HSE06 ΔSCF on r²SCAN+rVV10 geometries predicts that a surface As atom (bonded to 3 Ga and As; 0.2 Å below the adsorbate-free surface's top heavy atom) beside reacted N2O (split into N2 (with no bond to the surface) and O (on Ga)) on bare GaAs (110) substrate (adsorbate coverage of 0.74 per nm²) (remark: its lab check passed, but had no case like this; other products may be lower) has a XPS chemical shift of As 3d5/2 from the substrate component of 0.51 eV.